Calculated properties

scandium(III) sulfide (#70), (103) facet; r2SCAN meta-GGA; surface energy 0.56 J/m²
BaTeS3 (Pnma); r²SCAN+rVV10; largest eigenvalue of κ_lat (r2SCAN, phonon BTE, T = 300 K) 0.81 W m-1 K-1
Ba₂InSbO₆ (#225); r²SCANh; low-frequency dielectric constant 17.4 [experiment: Ba2InSbO6 (tetragonal): static permittivity = 15.2 (at 1 MHz)]
Tb₂InGe₂ (#127); r2SCAN meta-GGA; shear modulus μ 37 GPa; elastic modulus (E) 95 GPa